Simulation summary

Crystal	Case	Functional	Remark	Shortest intermolecular In···C distance [Å]
solid In2(C2H6NO)2(Me)4 (C2H6NO has SMILES CN(C)[O-])	molecular crystal, space group P21/c, 2 formula units per primitive cell, hypothetical packing copied from the Ga analogue	rev-vdW-DF2	the real compound may be bridged, and far less volatile	4.12